## Hf0.5Zr0.5O2 (polar orthorhombic, No. 29) doped with Sc and Ta on 3.12% and 3.12% of the cation sites respectively, 0 GPa, one Hf15Zr15ScTaO64 quasirandom supercell, spatially uniform +P to −P switching, tetragonal pathway
r2SCAN+rVV10 results
average displacement of the anions with respect to the cations: 0.572 Å
effective charge per anion over the polarization reversal path: -1.96 e

## amorphous InGaZnO4 (cooled at 270 K/ps), Ga atom (bonded to 4 O; 3.58 Å from the defect) at an O vacancy holding one H (charge -1; as H on metal; the missing O was bonded to 2 In and 1 Ga; nearest metals Ga at 1.6 Å, In at 2.1 Å, In at 2.7 Å, Ga at 3.5 Å and Ga at 3.6 Å)
HSE06 on r2SCAN geometries results
remark: such values missed their lab check; a learned potential made the glass; it may ionize in a larger cell; metals trap two of the electrons, and in HSE06 such forms are almost never as stable as charge +1
⁷¹Ga quadrupole coupling C_Q (eQV_zz/h): -9.3 MHz

## the gas-phase dissociative electron attachment e⁻ + MoMeCl4 → MoMeCl3 + Cl⁻
r2SCAN-D4//ωB97X-D3(BJ) results
remark: not checked against measurements
minimum energy thermochemically required for the reaction at 0 K: -1.26 eV

## silanol-terminated SiO2(101) in the α-cristobalite structure, αOH = 4.9 OH/nm² (single silanols only), reaction O-BCl2* + H2O + H2O → O-BCl(OH)* + HCl + H2O (co-reactant's ligand exchange; following O-H* + BCl3 → O-BCl2* + HCl; the grafted B is bonded to one O of the surface), lateral cell area of 1.63 nm²
r2SCAN+rVV10 results
qB(reacting B, TS): 2.29 e
qB(reacting Cl, TS): -0.66 e

## 4H-silicon carbide (No. 186), (O_i–B_C) defect complex, polytype 4H, total charge Q = -1, local symmetry Cs
HSE06 at r2SCAN's lattice results
d(O–B) at the defect: 1.427 Å

## gas-phase reaction Ir(hfac)(cod) → Ir(cod) + hfac, cod: 1,5-cyclooctadiene, hfac: hexafluoroacetylacetonato
a collision-limit estimate on PBE0-D3(BJ) results
remark: not checked against measurements
upper-limit estimate of log10(k∞ / s⁻¹) at T = 200 °C: -34.7
upper-limit estimate of log10(k∞ / s⁻¹) at T = 300 °C: -24.8
upper-limit estimate of log10(k∞ / s⁻¹) at T = 400 °C: -17.8

## amorphous In-Ga-Zn-O (In:Ga:Zn = 1:1:4), O atom (bonded to 1 In and 2 Zn; 2.59 Å from the defect) at interstitial H (charge -1; as H on metal; nearest metals Zn at 1.7 Å, Zn at 1.7 Å, In at 2.8 Å, Ga at 3.0 Å and Zn at 3.4 Å)
r²SCAN results
remark: such values missed their lab check; a learned potential made the glass; usually not the lowest form at this charge
¹⁷O NMR quadrupolar coupling parameter C_Q: 4.02 MHz
quadrupolar asymmetry parameter ηQ: 0.33

## the gas-phase reaction NH3 + SiH(OSiH3)3 → H2 + Si(NH2)(OSiH3)3, second reactant: a molecular model of a hydride; surface modeled: silica
CCSD(T)//ωB97X-D3(BJ) results
remark: not checked against measurements
ΔrH(298 K): -62.8 kJ mol⁻¹

## B4 zinc oxide, (v_O–N_O) defect complex, charge 0, spin 1/2, about Cs symmetry, nucleus: O with 4 Zn at 1.94 to 1.99 Å, 1.94 Å from the atom with the most spin, mean of 2 alike, the higher in isotropic coupling's size of 2 such
r2SCAN on HSE06 geometries results
remark: this charge is never the stable one
e²qQ/h for ¹⁷O: -0.86 MHz
Voronoi spin population of the atom: 0.026 electrons

## gas-phase reaction V(OEt)4 → V(OH)(OEt)3 + C2H4
transition-state theory on ωB97M(2)//PBE0-D3(BJ) results
remark: not checked against measurements
log10 of the high-pressure-limit rate constant in s⁻¹ at 200 °C: -15.0
log10 of the high-pressure-limit rate constant in s⁻¹ at 300 °C: -10.0
log10 of the high-pressure-limit rate constant in s⁻¹ at 400 °C: -6.4

## SiH3Cl adsorbed on bare NiAl(110), coverage 1.08 per nm², reacted: split into SiH3 (on Ni) and Cl (on Al and Ni), 1 Si-Cl bond opened
r2SCAN+rVV10 results
remark: this method missed its lab check; other products may be lower
energy of reactive adsorption from the gas phase, negative for exothermic adsorption: -1.44 eV

## CO_ad on the CoSi(100) facet terminated by both Co and Si and already bearing SiCl at a surface density of 9.4 nm⁻², lateral cell area: 1.17 nm²
rev-vdW-DF2 results
remark: the layer rearranges into a higher form than its reference, and a lower one may exist
Bader charge on the adsorbate (net): -0.26 e
change in work function due to adsorption: -0.01 eV
ω_max of the adsorbate (harmonic): 1990 cm-1

## the reaction W(CH3)2* → W(CH3)* + CH3* on W(110)
harmonic transition-state theory on rev-vdW-DF2 results
remark: this method missed its lab check on barriers
log10 of the forward rate coefficient in s⁻¹ at 200 °C: 5.6
log10 of the forward rate coefficient in s⁻¹ at 300 °C: 6.8
log10 of the forward rate coefficient in s⁻¹ at 400 °C: 7.7
log10 of the reverse rate coefficient in s⁻¹ per surface site at 300 °C, for unit coverages of the reacting species: 7.7

## SiH2Cl* → SiHCl* + H* on the Si-terminated TaSi2(10-12) surface
RPBE//rev-vdW-DF2 results
remark: not checked against measurements
reaction energy E_rxn, non-interacting separate adsorbates: -0.24 eV

## bare TiN(100) surface, reaction [C4H9S]* + HfCl4 → Cl* + [C4H9S]HfCl3 at a full inhibitor layer of butanethiol (bound by BuSH → C4H9S* + ½ H2; 5.6 per nm²), less one molecule per cell,, slab cell with a surface area of 1.78 nm²
rev-vdW-DF2//r2SCAN+rVV10 results
remark: not checked against measurements; in the adsorbed product the ligand only bridges to the surface; other bonds change too; the reference layer relaxed to a lower form
ΔE_rxn (separated reactants → adsorbed products): 0.38 eV

## NbSi2 (P6222), free-standing 0.65 nm diameter [0001] nanowire, 15 atoms per repeat, as Nb5Si10
PBEsol on rescaled r2SCAN geometries results
remark: partly reconstructed from the ideal cut
density of states at the Fermi level: 0.376 states/(eV atom)